Calculated properties

gaseous Ir(hfac)(CO), name: carbonyl(hexafluoroacetylacetonato)iridium by binary-encounter-Bethe (BEB) theory on G0W0 levels//ωB97X-D3(BJ) (remark: not checked against measurements) -> Maxwellian electron-impact ionization rate coefficient at T$_e$ = 2 eV 7.7e-16 m³/s, Maxwellian electron-impact ionization rate coefficient at T$_e$ = 3 eV 5.1e-15 m³/s, Maxwellian electron-impact ionization rate coefficient at T$_e$ = 5 eV 3e-14 m³/s, Maxwellian electron-impact ionization rate coefficient at T$_e$ = 10 eV 1.6e-13 m³/s
non-crystalline Ga-Zn oxide of metal composition Ga:Zn = 1:5, O atom (bonded to 4 Zn; 3.28 Å from the defect) at an O vacancy holding one H (charge +1; as H on metal; the missing O was bonded to 1 Ga and 2 Zn; nearest metals Ga at 1.8 Å, Zn at 1.9 Å, Zn at 2.4 Å, Zn at 3.3 Å and Zn at 3.6 Å) by HSE06 on r2SCAN geometries (remark: such values missed their lab check; a learned potential made the glass) -> C_Q (e²qQ/h) of ¹⁷O 2.64 MHz
a single S adatom on monolayer 1T-ZrS2 by DFT-PBEsol (remark: not checked against measurements) -> E$_{ads}$ (vs. isolated atom, negative = bound) -2.847 eV
cuprite (Cu$_2$O), Zn$_{Cu}$–V$_{O}$ center, charge +1, atom: Cu with 1 O at 1.93 Å, 2 Cu at 2.42 to 2.43 Å and 1 Zn at 2.48 Å, 1.5 Å from the defect by r2SCAN ΔSCF (remark: such values missed their lab check, which had only other elements) -> binding-energy shift of the Cu 2p photoemission peak from its position in the defect-free material 0.76 eV, initial-state Cu 2p binding-energy shift with respect to the pristine crystal 0.81 eV, final-state contribution to the Cu 2p core-level shift relative to the perfect crystal -0.05 eV
sandwich of non-crystalline Al$_2$O$_3$ between TaN(001) slabs (oxygen content raised by 4.8 atoms per nm²), N atom (bonded to 6 Ta at 2.17 to 2.29 Å; bonded to the added Ta; in the electrode's outer plane) at Ta on Al's site (2.4 Å into the amorphous Al2O3 from the electrode's outer plane) in a stack by r2SCAN ΔSCF (remark: atoms' shifts narrowly missed their lab check; one small model of the interface; the stack has a lower, rebuilt form) -> N 1s BE shift vs. the same atom without the defect -0.20 eV
Si(111), with one OH on each top Si atom, after replacing 7.8 OH per nm² by F, removal of one surface atom as SiF(g), 1.15 nm² cell by rev-vdW-DF2//r2SCAN+rVV10 (remark: not checked against measurements; an upper bound) -> lowest removal energy found among the sites, with any ligands supplied by the surface 5.43 eV
ZnEt2 adsorbed on Pt(111), with a quarter layer of O in fcc hollows (2×2), coverage 0.94 per nm², intact by r2SCAN+rVV10 (remark: not checked against measurements; at best metastable, as a reacted form is lower in r2SCAN+rVV10) -> adsorption energy E$_{ads}$ (negative = exothermic) -1.18 eV
oxidation of the Ge–Ge bond in the germanium cluster model GeH(GeH$_3$)$_2$–GeH$_3$ by ClO⁻ in aqueous solution, 3 additional explicit water molecules, 1 M etchant, single-step oxidation by B3LYP-D4/C-PCM (remark: this method missed its lab check; only the oxidant's O transfer was searched, and its Cl transfer may be much faster; ωB97M-V's barriers for Ge and SiGe are far above those from measured etch rates) -> rise in G at 25 °C evaluated between the same two points as the ωB97M-V barrier 109.4 kJ mol⁻¹
adsorbate-free Al(111), band of the Al-Si stretch of Si bonded to Al and three C (mixed with the motion of the slab's own bonds; one mode per cell) at the reacting site after the step SiMe3(NMe2) → SiMe3* + NMe2*, computational cell 1.1 nm² in area by r2SCAN+rVV10 (remark: such values missed their lab check in r2SCAN+rVV10; the product may have lower forms) -> harmonic frequency ω 324 cm⁻¹, harmonic frequency with H replaced by D 311 cm⁻¹
beta-Si$_3$N$_4$ (P6$_3$/m), B$_{Si}$–Ge$_{Si}$ center, charge 0, spin 1/2, about Cs symmetry, nucleus: N with 1 B at 1.58 Å and 2 Si at 1.73 Å, 2.59 Å from the atom with the most spin, mean of 2 alike by PBEsol on HSE06 geometries -> isotropic ¹⁴N hfcc 2.18 MHz, axial part b of the ¹⁴N hyperfine interaction (A∥ = a$_{iso}$ + 2b) 2.22 MHz, ¹⁴N quadrupole coupling constant e²qQ/h -2.24 MHz, net spin within the atom's Voronoi cell 0.041 electrons
aqueous reaction of water with the SiO$_2$ model cluster Si(OH)$_2$F-OSi(OH)$_3$ that breaks the Si–O bond, associative mechanism, in pure water, 2 extra water molecules treated explicitly by ωB97M-V/SMD//B3LYP-D4 (remark: this method missed its lab check) -> ΔE$_{elec}$ of the reactant complex vs. separated reactants -65.7 kJ mol⁻¹, electronic energy of TS1 (Si–O bond formation) relative to the isolated reactants -39.0 kJ mol⁻¹, ΔE$_{elec}$ of the first intermediate (adduct) vs. separated reactants -43.4 kJ mol⁻¹, electronic energy of the second transition state (hydrogen transfer) with respect to the isolated reactants -11.2 kJ mol⁻¹, electronic energy of the second reaction intermediate (adduct) measured from the reactants at infinite separation -18.1 kJ mol⁻¹, electronic energy of TS3 (H transfer) relative to the separated reactants -10.4 kJ mol⁻¹
gaseous RuI4, name: ruthenium tetraiodide by G0W0@ωB97X-D3(BJ)//ωB97X-D3(BJ) (remark: not checked against measurements) -> binding energy of occupied level 7, counted from the highest, with levels of like energy grouped 21.1 eV, binding energy of occupied level 8, counted from the highest, with levels of like energy grouped 21.5 eV
adsorbate-free Ir(111), band of the Ir-C stretch of CH3 bonded to Ir (one mode per cell) at the reacting site after the step SiMe3* → SiMe2* + Me* (earlier: SiMe3(NMe2) dissociates at its bond to NMe2), computational cell 1.0 nm² in area by DFT-PBEsol (remark: such values missed their lab check in r2SCAN+rVV10; the product may have lower forms) -> harmonic frequency ω 510 cm⁻¹
Mo$_3$Si (Pm$\bar{3}$n), point defect Zn$_{i}$ by RPBE on r2SCAN geometries (remark: not checked against measurements) -> E$_{sol}$(Zn) vs. bulk Zn 5.76 eV
WSe2 (P63/mmc), 2H polytype, in shear on (10-10) along [-12-10], other stresses relaxed by rev-vdW-DF2 -> true shear stress at a shear strain of 1.4% 1.05 GPa, true shear stress at a shear strain of 3.5% 2.60 GPa, true shear stress at a shear strain of 7% 4.99 GPa, true shear stress at a shear strain of 10.5% 6.96 GPa, true shear stress at a shear strain of 14% 8.38 GPa, true shear stress at a shear strain of 17.5% 9.14 GPa
monoclinic HfO$_2$(001) slab supported on non-crystalline SiO$_2$, Hf atom (bonded to 1 H at 1.99 Å and 7 O at 2.07 to 2.39 Å; bonded to the added H; 4.2 Å into the monoclinic HfO2 from the interface) at interstitial H (charge -1; 4.5 Å into the monoclinic HfO2 from the interface) in a stack by HSE06 ΔSCF (remark: atoms' shifts narrowly missed their lab check; one small model of the interface; the frozen core made Hf's shifts 21% too large in test molecules) -> Hf 4f CLS vs. the average BE in the defect-free m-HfO$_2$ interior -0.51 eV